{"compound": "monoclinic HfO2", "space_group": "P21/c", "system": "La on Hf's site next to Y on Hf's site, charge -1, spin 1/2, about C1 symmetry, nucleus: Hf with 7 O at 2.04 to 2.22 Å, 3.0 Å from the atom with the most spin", "method": "DD-PBE0 on HSE06 geometries", "remark": "this charge is never the stable one; the isotropic part lacks core polarization", "isotropic ¹⁷⁷Hf hyperfine coupling a [MHz]": -6.48, "axial ¹⁷⁷Hf hyperfine coupling b (A∥ = a + 2b) [MHz]": -0.34}